DFT results

Compound  Space group  Theory  Remark  Energy of mixing from Sn5Si3 and Pb5Si3 in the Amm2 structure [meV/atom]
ordered Sn₁.₅Si₁.₅Pb  Amm2, orthorhombic  MACE-MPA-0 (machine-learned potential)  doubtful: the cell and its end members may not have kept one structure  20.07